DFT results

Compound	Symmetry	System	Theory	Remark	Result
Co3Ni7	C2/m	neutral Ni vacancy (site 4 of 4), 30-atom cell, Ni-rich	MACE-MPA-0 (machine-learned potential)	-	formation enthalpy 1.61 eV
GeNb2SiSb2	#115	-	DFT-r2SCAN	-	unit-cell parameter a 3.691 Å; lattice parameter c 8.229 Å
Rb2SeBr4	I4/mmm	Te substituting for Br, 1 in 16	DFT (LDA)	doubtful: it includes the strain energy of another functional's geometry	ΔE_sub 2.29 eV
CaLa2SbN	#123	neutral La_Ca, supercell of 40 atoms	DFT-r2SCAN	-	average outward displacement of the defect's nearest neighbors 0.179 Å; maximum host-atom displacement Δr_max 0.179 Å
Ru3Co intermetallic	#194	(10-10) surface plane, t_film = 13.7 Å	DFT-r2SCAN	doubtful	average DOS within approximately ±0.2 eV of the Fermi level 1.019 states/eV per atom; degree of spin polarisation around EF 1.53 %; maximum local spin moment 1.687 μB
LaYIn6 intermetallic	#123	Tl_In (next to 8 In, 2 La and 2 Y), site fraction 1/24	DFT-HSE06	-	average DOS within approximately ±0.4 eV of the Fermi level 0.390 states/eV per atom
MgAu6In intermetallic	#187	neutral N_i, 24-atom host supercell, chemical potentials taken from the elemental phases	PET-MAD-S 1.6 (machine-learned potential)	-	formation enthalpy 2.54 eV
In3AsSb2	#115	Sn_In (site 3 of 4), site fraction 1/12	DFT-r2SCAN	doubtful	ΔE_sub 0.91 eV
calcium iron silicide CaFe2Si2	#139	(101) surface plane, t_film = 10.8 Å	PBEsol+DMFT	-	maximum long-time d-shell magnetic moment in the paramagnetic phase 1.442 μB; max. instantaneous d moment 2.063 μB
Ba4Si5Ge3	R3	-	MS0	doubtful: it includes the strain energy of another functional's geometry	ΔH_mix relative to BaSi2 (P4332) and BaGe2 (P4332) 23.09 meV/atom
MgCd2Zn3S6	P3m1	neutral Mg-on-Zn antisite (site 2 of 3), 48-atom cell, from the pure elements	AM05	doubtful: it includes the strain energy of another functional's geometry	formation enthalpy -1.32 eV
Sc8C3O	#166	In_Sc (next to 3 C), site fraction 1/16	DFT-r2SCAN	-	unit-cell parameter a 6.584 Å; lattice parameter c 16.16 Å; mean dopant-site bond length (CN = 3) 2.454 Å; volumetric strain based on volume per atom -0.720 %
ZrPtSe2Te2	P3m1	Sb substituting for Se (next to 3 Zr), 1 in 8	DFT (LDA)	-	average DOS within approximately ±0.4 eV of the Fermi level 0.251 states/eV per atom
copper silver rhodium iodide CuAgRhI6	#146	-	DFT (LDA)	-	average DOS within approximately ±0.4 eV of the Fermi level 0.782 states/eV per atom
La3AgSnS7	P63	I substituting for S (site 3 of 3), 1 in 28	DFT-r2SCAN	doubtful	total spin moment ms of the cell 1 μB
magnesium cadmium tin oxide MgCd3Sn2O8	#44	In_Sn, site fraction 1/4	DFT-r2SCAN	-	ΔE_sub 1.75 eV